First-principles data

crystal & space group & case & method & remark & result \\
\hline
amorphous HfO₂ with 6.7 OH/nm² & - & reaction O-H* + Hf(NMe2)4 → O-Hf(NMe2)3* + HNMe2 (Hf(NMe2)4 = tetrakis(dimethylamido)hafnium) at a full inhibitor layer of pyrrole (bound by pyrrole + OH* → C4H4N* + H2O; 3.3 per nm²), less one molecule per cell,, 1.19 nm² cell, gas at 10 Pa & transition-state theory on optB88-vdW//r2SCAN+rVV10 & not checked against measurements; one patch of a glass that a learned potential made; with estimated vibrations & Arrhenius activation energy for desorption of the gaseous product at 250 °C 1.25 eV; log10 of the desorption rate constant of the gaseous product in s⁻¹ at 250 °C 7.2 \\
Mg_Si in an amorphous-SiO₂ stack between Mo(110) electrodes carrying 1.8×10¹⁴ additional O per cm² & - & 3.2 Å from the electrode's outer plane at interface 1, in the amorphous SiO2, at a site bonded to 4 O, 8.9×10¹³ per cm² & HSE & one site in one model; includes another atom's leaving its site; includes a wider rearrangement of the stack; a hybrid's energy for a metal is a doubtful reference; not checked against measurements & formation energy at the electrode's Fermi level (against hcp Mg and Si) -2.32 eV \\
MeNH2 adsorbed on α-quartz SiO2(0001) with 9.7 geminal silanols per nm² & - & coverage 0.70 per nm², intact & RPA+rSE@PBEsol//r2SCAN+rVV10 & the same calculation in CCSD(T)-corrected RPA+rSE missed its lab check & adsorption energy, defined as E(adsorbate/surface) − E(surface) − E(free adsorbate) -0.66 eV \\
gaseous SnF3 & - & - & PBE0-D3(BJ) & - & d(Sn-F), centre to ligand 1.909 Å; q(Sn) of the central atom, IAO 1.69 e; QTAIM charge on the central Sn 2.07 e \\
bare TiN(100) & - & reaction [C5H4N]* + MoO2Cl2 → Cl* + [C5H4N]MoO2Cl* at a full inhibitor layer of pyridine (bound by pyridine → C5H4N* + ½ H2; 4.5 per nm²), less one molecule per cell,, 1.78 nm² cell, gas at 10 Pa & transition-state theory on optB88-vdW//r2SCAN+rVV10 & not checked against measurements; from a constrained structure, not a true saddle; the adsorbed precursor is ionized, so this holds only at about one per cell; the top may be a constrained point on the way into the layer; with estimated vibrations & log10 of the surface reaction rate constant relative to the adsorbed state, k in s⁻¹, T = 400 °C 5.1 \\
InGaZnO₄ & P2/m & Ga vacancy (V_Ga), Ga and Zn ordered in rows, charge -2, spin 1/2, about Cs symmetry, nucleus: O with 3 In at 2.09 to 2.10 Å, 3.22 Å from the atom with the most spin & HSE & this charge is never the stable one; a lower, rearranged state exists; the state is in doubt & isotropic part of the ¹⁷O hyperfine tensor -4.92 MHz; ¹⁷O axial hyperfine parameter b with A∥ = a + 2b -3.51 MHz; e²qQ/h for ¹⁷O 3.42 MHz; EFG asymmetry parameter η 0.18; integrated spin magnetization in the atom's Voronoi volume 0.019 electrons; s-projected spin magnetization within the atom's PAW sphere 0.001 electrons \\
amorphous Ru₅₀Ta₅₀ with one Ru atom replaced by Hf & - & mean over sites & PBEsol on r2SCAN geometries & not checked against measurements; a learned potential made the glass; only 2 sites gave a value & substitutional energy with respect to bulk hafnium and bulk ruthenium 0.55 eV \\
Al & Fm3̄m & substitutional Sn solute on the Al site at a coherent (111) twin boundary & RPBE on rescaled r2SCAN geometries (VASP) & not checked against measurements & E_seg at the site nearest the fault plane, negative for binding -0.080 eV \\
MoOCl₄* + SiH₃* → MoOCl₃* + SiH₃Cl* on Mo(321) & - & - & rev-vdW-DF2 & this method puts whole depositions too far uphill & ΔE_rxn (species adsorbed separately) 0.19 eV \\
isolated neutral Ti–Co atom pair & - & lowest electronic state found, classical scattering by the repulsive part of the potential, by centre-of-mass energy & scalar-relativistic ωB97M-V & not checked against measurements & transport cross-section σtr at E = 100 eV 2.86 Å²; transport cross-section σtr at E = 300 eV 1.79 Å²; transport cross-section σtr at E = 1000 eV 0.995 Å²; transport cross-section σtr at E = 3000 eV 0.509 Å² \\
third transition state in the aqueous cleavage of the Si-O bond of SiF3-OSi(OH)2F (a cluster model of SiO2) by water (helped by H3PO4) & - & 3 further explicit waters, etchant at 1 mol/L, associative path; at this point: Si-O breaks and H transfer & ωB97M-V/SMD//B3LYP-D4 & - & Si–O(leaving group) Wiberg bond index 0.26; IAO-derived charge of the silicon center 2.05 e; IAO-derived partial atomic charge on the O being displaced -0.89 e \\
gas-phase ion-pair formation e⁻ + CNMe → NMe⁺ (rearranged) + C⁻ + e⁻ & - & parent molecule: methyl isocyanide & ωB97M-V//ωB97X-D3(BJ) & not checked against measurements & reaction threshold energy from thermochemistry at 0 K 15.03 eV \\
bare Ru(0001) & - & reaction AlMe2(OiPr) → AlMe(OiPr)* + Me* (AlMe2(OiPr) = isopropoxodimethylaluminium) at a full inhibitor layer of acetic acid (bound by AcOH → C2H3O2* + ½ H2; 7.6 per nm²), 1.57 nm² cell, gas at 10 Pa & transition-state theory on optB88-vdW//r2SCAN+rVV10 & not checked against measurements; from a constrained structure, not a true saddle; with estimated vibrations & log10 of the surface reaction rate constant relative to the adsorbed state, k in s⁻¹, T = 250 °C -31.2 \\
gas-phase reaction Al(C2H5)2(EtCp) → Al(C2H5)(EtCp) + C2H5 & - & - & RPBE//PBE0-D3(BJ) & not checked against measurements & 298 K enthalpy of reaction 236.6 kJ/mol \\
Ca-Zr codoped zincblende GaN with 4.17% and 4.17% of the cations replaced, respectively & - & stress-free, one quasi-random Ga44Ca2Zr2N48 cell & GGA-PBEsol & not checked against measurements & lattice parameter a 4.547 Å \\
interstitial O in a stack of amorphous ZrO2 between TiN(001) electrodes with 5.2 more O per nm² & - & 2.3 Å inside the electrode from interface 1, 8.6×10¹³ per cm² & HSE & one site in one model; the defect moves or rebonds away from this site & Bader charge on O -1.44 e \\
interstitial O atom in the vicinity of the a-Al₂O₃/a-InGa₃Zn₂O₈ interface & - & 2.9 Å into the amorphous Al2O3 from interface 2, bonded to 4 Al at charge +2, bonded to 3 Al at charge -2 & TASK & one site in one model; the glass itself may hold the carrier; the same calculation in HSE06 missed its lab check & 0/-2 trap level above the valence band edge of amorphous InGa₃Zn₂O₈ 0.98 eV \\
Al(CH3)F2 adsorbed on Al-terminated RuAl(100) & - & - & optB88-vdW//rev-vdW-DF2 & the same calculation in rev-vdW-DF2 missed its lab check on binding energies & ΔG_ads (harmonic approximation, 200 °C, 10 Pa) -1.11 eV; ΔG_ads (harmonic approximation, 300 °C, 10 Pa) -0.83 eV; ΔG_ads (harmonic approximation, 400 °C, 10 Pa) -0.55 eV \\
YPdZn & P6̄2m & r2SCAN structure & HSE06 + Boltzmann transport with a constant relaxation time & the same calculation in r2SCAN missed its lab check on Hall coefficients for a constant mean free path; a component's sign depends on the scattering that is assumed; so anisotropic that a polycrystal's value can lie far from the mean & 295 K ordinary Hall coeff. (low field, B along a, − for electrons, + for holes) -1.66 ×10⁻¹⁰ m³/C; RH (ordinary, B → 0, B ∥ c, T = 295 K, negative if electron-like) -7.85 ×10⁻¹⁰ m³/C; 295 K ordinary Hall coeff. (low field, avg. over directions, − for electrons, + for holes) -3.72 ×10⁻¹⁰ m³/C \\
missing O atom near the interface of amorphous HfO₂ with amorphous In₂O₃ & - & 1.6 Å into the amorphous In2O3 from interface 2, at a site bonded to 4 In & HSE & one site in one model & total spin magnetization in charge state 0 0.00 μ_B; d_min(In–In) across the vacancy, q = 0 3.14 Å \\
gas-phase reaction HfCl4 + SiH(OSiH3)3 → Hf(Si(OSiH3)3)Cl3 + HCl & - & second reactant: a molecular model of a hydride; surface modeled: silica & ωB97M-V on a saddle from the learned potential OrbMol-v2 & not checked against measurements; DFT didn't confirm this saddle & singlet TS electronic energy with respect to the isolated reactants 133.1 kJ/mol \\
AlH(CH3)Cl adsorbed on Al/Ni-terminated NiAl(110) & - & - & r2SCAN+rVV10//rev-vdW-DF2 & the same calculation in rev-vdW-DF2 missed its lab check & energy of adsorption (negative = exothermic) -2.27 eV; formation energy w.r.t. Al(s) + CH₄(g) + HCl(g) + H₂(g) -2.21 eV \\
gas-phase reaction Al(CF3)Cl2 → Al(CF3)Cl + Cl & - & - & PBE0-D3(BJ) & not checked against measurements & bond-breaking enthalpy at 298 K 472.0 kJ/mol; entropy change of the reaction at 298 K and 1 bar 132 J/(mol K) \\
gaseous IrI4 & - & name: iridium tetraiodide & B2GP-PLYP-D3(BJ)//ωB97X-D3(BJ) & not checked against measurements; a ground state's spin is unsure & EA (adiabatic) 3.54 eV \\
an isolated pair of neutral Mn and Y atoms & - & lowest electronic state found, relative to the separate atoms & scalar-relativistic PBE0 & not checked against measurements & E_int at R = 0.25 Å 10016.3 eV; E_int at R = 0.3 Å 6654.2 eV; E_int at R = 0.35 Å 4423.3 eV; E_int at R = 0.4 Å 3053.1 eV; E_int at R = 0.45 Å 2191.8 eV; E_int at R = 0.5 Å 1607.6 eV \\
ZrBi₂ & Pnnm & r2SCAN structure, axes c < a < b & r2SCAN + SOC & without dispersion, so weakly bound layers or chains may lie too far apart & ⟨vF⟩ 3.01 ×10⁵ m/s \\
interstitial C at the coincidence interface of Si-terminated CoSi2(111) with two sheets of graphene & - & one solute atom per 1.10 nm², matched at 3:7 surface cells, rotated by 10.9°, graphene strained by 0.1% and 0.1% & RPBE+D4 & the same calculation in r2SCAN missed its lab check; an idealized interface, with no sites tried inside the graphene & change in work of separation per solute atom (Rice-Wang model, solute left on the graphene surface, negative for embrittlement) 4.69 eV \\
star-C4 adsorbed on Si-terminated tetragonal MoSi2(112) & - & star-C4: three bare carbon atoms around a fourth & rev-vdW-DF2 & the surface itself rearranges & minimum bond length from adsorbed-species carbon to surface silicon 1.86 Å; minimum bond length from adsorbed-species carbon to surface molybdenum 2.14 Å; longest C-C bond length in the adsorbate 1.50 Å \\
Ti atom inserted into amorphous Ta₄N & - & relaxed from the largest voids, mean over sites & PBEsol on r2SCAN geometries & the same calculation in r2SCAN missed its lab check; a learned potential made the glass; single hops understate the barrier to diffusion & minimum migration energy for one hop 2.24 eV; dissolution energy at the saddle point of the lowest-barrier hop, relative to bulk Ti 1.89 eV \\
La-doped HfO2/SiO2 on Si(001) & - & O atom (bonded to 2 Si at 1.61 to 1.68 Å with an angle of 132°; 1.6 Å from the defect's centre; 0.1 Å into the Si from the Si/SiO2 interface at the channel's lower face) at a Si dangling bond (backed by two Si and one O) (charge +1; 0.9 Å into the Si from the Si/SiO2 interface at the channel's lower face) in a stack & HSE06 ΔSCF & atoms' shifts narrowly missed their lab check; one small model of the interface & O 1s core-level shift relative to the same atom in the defect-free structure 0.78 eV \\
half-Heusler MgPtSb & - & averaged over orientations, single crystal with fully diffuse surfaces & PBEsol + a Boltzmann size-effect model & not checked against measurements; its bulk resistivity comes from a calculation that missed its lab check & line resistivity at 295 K (5 nm CD, aspect ratio 1) 34.3 micro-ohm cm; line resistivity at 295 K (10 nm CD, aspect ratio 1) 22.9 micro-ohm cm; line resistivity at 295 K (20 nm CD, aspect ratio 1) 17.1 micro-ohm cm; line resistivity at 295 K (50 nm CD, aspect ratio 1) 13.8 micro-ohm cm \\
the reaction Al(C2H5)2Br* → Al(C2H5)Br* + C2H5* on Al/Sc-terminated Al3Sc(111) & - & - & r2SCAN+rVV10//rev-vdW-DF2 & the same calculation in rev-vdW-DF2 missed its lab check & activation energy from the adsorbed reactant 0.47 eV; apparent activation barrier, referenced to the gas-phase reactant -1.31 eV \\